Computed values

W2MoN3 (Amm2), -3% biaxial strain in the (010) plane
functional: PBE
remark: doubtful
strain energy: 46.68 meV/atom

monoclinic Cs$_2$PNO$_6$ (Pm), -2% biaxial strain in the (100) plane
functional: PET-MAD-S 1.6 (machine-learned potential)
remark: doubtful: it relaxed to a cell whose proportions differ from the given one's by over 8%
strain energy: 0.546 meV/atom
⟨σ$_∥$⟩ (tension positive): -0.207 GPa

TiO$_2$(B) (C2/m), +3% biaxial strain in the (001) plane
functional: GFN1-xTB (tight binding)
strain energy: 15.66 meV/atom
⟨σ$_∥$⟩ (tension positive): 7.131 GPa

tetragonal Na$_2$TaNbO$_6$ (P4/mmm), -3% uniaxial strain along [100]
functional: PET-OMat-S (machine-learned potential)
strain energy: 15.75 meV/atom
longitudinal stress in uniaxial tension (+) or compression (−): -13.77 GPa

WO3 (Pm-3m), +1.5% biaxial strain in the (110) plane
functional: rVV10
strain energy: 7.279 meV/atom
⟨σ$_∥$⟩ (tension positive): 5.984 GPa

rock-salt PbTe, -2.4% uniaxial strain along [001]
functional: CHGNet 0.3.0 (machine-learned potential)
strain energy: 0.802 meV/atom
longitudinal stress in uniaxial tension (+) or compression (−): -0.342 GPa

tetragonal ZrO$_2$ (P4$_2$/nmc), -2.4% uniaxial strain along [001]
functional: PBEsol
strain energy: 6.809 meV/atom
longitudinal stress in uniaxial tension (+) or compression (−): -8.086 GPa

trigonal Al$_2$NP (P3m1), +1% biaxial strain in the (0001) plane
functional: LDA
strain energy: 2.144 meV/atom
⟨σ$_∥$⟩ (tension positive): 2.320 GPa

wurtzite CdS (P6$_3$mc), +3% biaxial strain in the (0001) plane
functional: PBE
strain energy: 12.97 meV/atom
⟨σ$_∥$⟩ (tension positive): 2.563 GPa

TlGaS2, sheet, -1% biaxial strain in its plane
functional: LDA
strain energy: 1.913 meV/atom
average in-plane stress σ$_{2D}$ (+ tensile, − compressive): -0.937 N/m

tetragonal NiCu$_5$ (P4/mmm), +1% uniaxial strain along [100], other dimensions held
functional: PET-OMat-S (machine-learned potential)
strain energy: 0.866 meV/atom
longitudinal stress in uniaxial tension (+) or compression (−): 2.337 GPa

γ-Ge$_3$N$_4$, +3% uniaxial strain along [001]
functional: PBEsol
strain energy: 7.604 meV/atom
longitudinal stress in uniaxial tension (+) or compression (−): 8.447 GPa

trigonal Pb$_3$Se$_2$Te (P-3m1), +0.75% biaxial strain in the (0001) plane
functional: GFN1-xTB (tight binding)
strain energy: 0.778 meV/atom
⟨σ$_∥$⟩ (tension positive): 0.618 GPa

Sn6C5 (C2/m), +4.5% shear strain between [010] and [001]
functional: PET-OMat-S (machine-learned potential)
strain energy: 6.407 meV/atom
shear component of the stress tensor: 2.906 GPa

ScNbMo2Fe2 (Imm2), -1% strain applied along the [010] axis
functional: SevenNet-l3i5 (machine-learned potential)
strain energy: 0.532 meV/atom
longitudinal stress in uniaxial tension (+) or compression (−): -1.057 GPa

orthorhombic RuCoNi$_2$Si$_8$ (Cmmm), +2.25% biaxial strain in the (001) plane
functional: GFN1-xTB (tight binding)
strain energy: 5.466 meV/atom
⟨σ$_∥$⟩ (tension positive): 2.406 GPa

trigonal InAl$_3$N$_4$ (P3m1), -0.5% biaxial strain in the (0001) plane
functional: PBE
strain energy: 0.669 meV/atom
⟨σ$_∥$⟩ (tension positive): -1.808 GPa

trigonal HfTaV$_4$N$_6$ (P3m1), -1.6% biaxial strain in the (10-10) plane
functional: SevenNet-0 (machine-learned potential)
strain energy: -2.977 meV/atom
⟨σ$_∥$⟩ (tension positive): -2.133 GPa

hexagonal Cd$_2$SSe (P-6m2), +1.2% biaxial strain in the (0001) plane
functional: SevenNet-0 (machine-learned potential)
strain energy: 1.971 meV/atom
⟨σ$_∥$⟩ (tension positive): 1.147 GPa

trigonal MgZn$_7$S$_8$ (P3m1), +2% biaxial strain in the (0001) plane
functional: MACE-MPA-0 (machine-learned potential)
strain energy: 6.712 meV/atom
⟨σ$_∥$⟩ (tension positive): 2.528 GPa

NbWMo$_2$S$_5$Se$_3$, two-dimensional (2D) nanosheet, -1% biaxial strain in its plane
functional: PET-OMAD-S (machine-learned potential)
strain energy: 2.717 meV/atom
average in-plane stress σ$_{2D}$ (+ tensile, − compressive): -1.466 N/m

InAlAs2 (P3m1), +1.2% uniaxial strain along [0001]
functional: optB88-vdW
remark: doubtful: it includes the strain energy of another functional's geometry
strain energy: -2.802 meV/atom

Cd3ZnSe4 (P3m1), +4.5% uniaxial strain along [11-20]
functional: Stillinger-Weber (force field)
strain energy: 13.43 meV/atom
longitudinal stress in uniaxial tension (+) or compression (−): 3.592 GPa

rhombohedral In$_4$P$_3$As (R3m), +1.12% shear strain between [1-100] and [0001]
functional: GFN1-xTB (tight binding)
strain energy: 0.201 meV/atom
shear component of the stress tensor: 0.214 GPa

orthorhombic W$_2$MoSi$_6$ (C222), -1% biaxial strain in the (001) plane
functional: rev-vdW-DF2
strain energy: 3.655 meV/atom
⟨σ$_∥$⟩ (tension positive): -4.323 GPa

rock-salt MgS (Fm-3m), -1% uniaxial strain along [001]
functional: RPBE
strain energy: 0.747 meV/atom
longitudinal stress in uniaxial tension (+) or compression (−): -1.175 GPa

orthorhombic GaAlAsSb (Pmm2), -3% biaxial strain in the (001) plane
functional: PBE
strain energy: 14.65 meV/atom
⟨σ$_∥$⟩ (tension positive): -2.994 GPa

barium strontium hafnium oxide (BaSrHf2O6) (No. 225), (110) in-plane biaxial strain of +0.8%
functional: MACE-MPA-0 (machine-learned potential)
strain energy: 1.836 meV/atom
⟨σ$_∥$⟩ (tension positive): 2.487 GPa

InGaPAs (P3m1), -1% uniaxial strain along [0001]
functional: PBEsol
strain energy: 1.018 meV/atom
longitudinal stress in uniaxial tension (+) or compression (−): -1.317 GPa

rhombohedral MoSTe (R3m), -1.5% biaxial strain in the (0001) plane
functional: PBE+D3(BJ)
strain energy: 6.476 meV/atom
⟨σ$_∥$⟩ (tension positive): -3.312 GPa

tetragonal In$_2$SbAs (P-4m2), +1.5% uniaxial strain along [001]
functional: PBE
strain energy: 0.917 meV/atom
longitudinal stress in uniaxial tension (+) or compression (−): 0.603 GPa

tetragonal Cu$_2$NiO$_3$ (P4$_2$/mmc), -1.2% uniaxial strain along [110]
functional: PET-MAD-S 1.6 (machine-learned potential)
strain energy: 0.181 meV/atom
longitudinal stress in uniaxial tension (+) or compression (−): -0.504 GPa